[BEEF-vdW] RbKSe (F-43m, no. 216): formation energy = -1.1 eV per atom
[DFT-HSE06] SrBa2PbTeSe3 (Pm): formation energy = -1.8 eV per atom